Simulation summary

Q: What does DFT-r2SCAN give for Al4 Cu1 In1 S8 in R3m?
A: The rigidity modulus is 44 GPa and the E-modulus is 115 GPa.

Q: What does DFT-r2SCAN give for Ag2 Ba2 Sn1 in C2/c?
A: The rigidity modulus is 17 GPa and the E-modulus is 44 GPa.

Q: What does DFT-r2SCAN give for Ca3 O9 Sc4 in R32?
A: The rigidity modulus is 65 GPa and the E-modulus is 169 GPa.

Task: estimate the DFT-r2SCAN result for MgTaB4 in P6/mmm.
Answer: rigidity modulus 188 GPa and E-modulus 434 GPa

Q: What does DFT-r2SCAN give for Ag1 F5 Mg2 in Cmcm?
A: The rigidity modulus is 12 GPa and the E-modulus is 34 GPa.

Q: What does r2SCAN+rVV10 give for As1 Te3 Zr3 in R3m?
A: The rigidity modulus is 27 GPa and the E-modulus is 68 GPa.

Q: What does DFT-r2SCAN give for C3 Ho2 Ta2 in C2/m?
A: The rigidity modulus is 121 GPa and the E-modulus is 293 GPa.

Q: What does r2SCAN+rVV10 give for Cu2 Te4 Tl2 Zr1 in C222?
A: The rigidity modulus is 13 GPa and the E-modulus is 35 GPa.